Simulation summary

According to r²SCAN on HSE06 geometries, tantalum at the silicon position in 4H-silicon carbide (4H polytype, charge 0, spin 1/2, on the quasi-cubic site of Si, about C1 symmetry, nucleus: C with 3 Si at 1.87 to 1.88 Å and 1 Ta at 2.12 Å, 2.12 Å from the atom with the most spin) (remark: not fully relaxed) has a N↑ − N↓ in the atom's Voronoi cell of 0.032 electrons.